DD-PBE0 on HSE06 geometries gives interstitial Cu in α-Al2O3 (R-3c) (charge +2, spin 1/2, about Ci symmetry, nucleus: Al with 6 O at 1.81 to 2.07 Å, 2.83 Å from the atom with the most spin, mean of 2 alike) (remark: the isotropic part lacks core polarization) an a_iso(²⁷Al) of -2.15 MHz and a ²⁷Al anisotropic hyperfine constant b (A∥ = a + 2b) of 0.71 MHz.

HSE predicts that substitutional phosphorus on the nitrogen site (P_N) in wurtzite aluminum nitride (charge +3, spin 1/2, about C1 symmetry, nucleus: Al with 3 N at 1.83 to 1.85 Å and 1 P at 2.51 Å, 2.51 Å from the atom with the most spin) (remark: a lower, rearranged state exists; the isotropic part lacks core polarization) has an a_iso(²⁷Al) of -4.02 MHz and a ²⁷Al anisotropic hyperfine constant b (A∥ = a + 2b) of 7.35 MHz.